When Ga2PN (P-4m2) is calculated with MACE-MPA-0 (machine-learned potential) (remark: without LO-TO splitting), the top optical phonon is 356 cm⁻¹.

When ordered CdIn1.5Ga0.5O4 (R-3m) is calculated with MACE-MPA-0 (machine-learned potential) (remark: without LO-TO splitting), the top optical phonon is 590 cm⁻¹.

We ran DFT (PBE) on a nanosheet of hafnium ditelluride (HfTe2) (+3% biaxial strain in its plane) (remark: without LO-TO splitting) and found that its top optical phonon is 167 cm⁻¹.

When Pb3BrI5 (P3m1) is calculated with DFT-LDA (remark: without LO-TO splitting), the top optical phonon is 134 cm⁻¹.

We ran BLYP on BaBi2Pb (P4/mmm) (remark: without LO-TO splitting) and found that its top optical phonon is 90 cm⁻¹.

We ran SevenNet-l3i5 (machine-learned potential) on B2 AuCd (Pm-3m) (remark: without LO-TO splitting) and found that its top optical phonon is 98 cm⁻¹.

We ran PET-OMat-S (machine-learned potential) on NbMo (Cmmm) (remark: without LO-TO splitting) and found that its top optical phonon is 233 cm⁻¹.

When La2BiAlO6 (P4/mmm) is calculated with DFT (PBEsol) (remark: without LO-TO splitting), the top optical phonon is 784 cm⁻¹.

When cubic perovskite sodium tantalate (+3% uniaxial strain along [001]) is calculated with DFT (PBE) (remark: without LO-TO splitting), the top optical phonon is 565 cm⁻¹.

When cubic cesium lead bromide (Pm-3m) is calculated with PBE+D3(BJ) (remark: without LO-TO splitting), the top optical phonon is 93 cm⁻¹.

We ran SevenNet-0 (machine-learned potential) on LaBiFe2O6 (R32) (remark: without LO-TO splitting) and found that its top optical phonon is 577 cm⁻¹.

When Si2CGe (I-42d) is calculated with PET-OMat-S (machine-learned potential) (remark: without LO-TO splitting), the top optical phonon is 683 cm⁻¹.

We ran PET-OMAD-S (machine-learned potential) on ordered Mg0.25Cd0.75S0.5Se0.5 (P3m1) (remark: without LO-TO splitting) and found that its top optical phonon is 346 cm⁻¹.

We ran rigid-ion Morse (force field) on Mg4Zn3O7 (Cm) (remark: without LO-TO splitting) and found that its top optical phonon is 683 cm⁻¹.

When ScTaNi2Ga2 (Pmc21) is calculated with MACE-MPA-0 (machine-learned potential) (remark: without LO-TO splitting), the top optical phonon is 262 cm⁻¹.

When PbNaO2 (P4/mmm) is calculated with DFT (PBEsol) (remark: without LO-TO splitting), the top optical phonon is 419 cm⁻¹.

When half-Heusler NiMnSb (F-43m) is calculated with PET-OMat-S (machine-learned potential) (remark: without LO-TO splitting), the top optical phonon is 225 cm⁻¹.

We ran DFT-LDA on MoSeTe (P-6m2) (remark: without LO-TO splitting) and found that its top optical phonon is 336 cm⁻¹.

We ran rVV10 on NbWTe4 (P-6m2) (remark: without LO-TO splitting) and found that its top optical phonon is 244 cm⁻¹.

When NbHfO4 (Cmmm) (on the lattice of NbTiO4) is calculated with MACE-MPA-0 (machine-learned potential) (remark: without LO-TO splitting), the top optical phonon is 768 cm⁻¹.

When lithium zinc thiophosphate (LiZnPS4) (I-4) (-3% biaxial strain in the (001) plane) is calculated with DFT (PBEsol) (remark: without LO-TO splitting), the top optical phonon is 542 cm⁻¹.

We ran MACE-MPA-0 (machine-learned potential) on ScAl3O6 (P-3m1) (remark: without LO-TO splitting) and found that its top optical phonon is 731 cm⁻¹.

When ordered In0.4Ga0.2Al0.4Sb (R3m) is calculated with DFT (PBE) (remark: without LO-TO splitting), the top optical phonon is 306 cm⁻¹.

We ran PW91 on NiAs-type PtSn (P63/mmc) (remark: without LO-TO splitting) and found that its top optical phonon is 181 cm⁻¹.

We ran PET-OMAD-S (machine-learned potential) on SnAs2Te4 (I-4m2) (remark: without LO-TO splitting) and found that its top optical phonon is 136 cm⁻¹.

When CdCl2-type cobalt chloride (R-3m) is calculated with rev-vdW-DF2 (remark: without LO-TO splitting), the top optical phonon is 256 cm⁻¹.

We ran DFT (PBEsol) on CuAlTi2O6 (R3) (-2.25% biaxial strain in the (0001) plane, other dimensions held) (remark: without LO-TO splitting) and found that its top optical phonon is 752 cm⁻¹.

We ran SevenNet-l3i5 (machine-learned potential) on CoPtSi2 (Pmn21) (remark: without LO-TO splitting) and found that its top optical phonon is 395 cm⁻¹.

We ran PET-OMat-S (machine-learned potential) on VNiSi (P-62m) (remark: not the ground state; without LO-TO splitting) and found that its top optical phonon is 419 cm⁻¹.

We ran DFT (PBE) on ordered HgSe0.4Te0.6 (R3m) (+3% biaxial strain in the (001) plane, other dimensions held) (remark: without LO-TO splitting) and found that its top optical phonon is 141 cm⁻¹.

We ran PBE+D3(BJ) on zirconium ditelluride (ZrTe2) (P-3m1) (remark: without LO-TO splitting) and found that its top optical phonon is 224 cm⁻¹.

We ran r2SCAN meta-GGA on ordered Sn0.5Ge0.5Se0.5Te0.5 (Pmm2) (remark: without LO-TO splitting) and found that its top optical phonon is 179 cm⁻¹.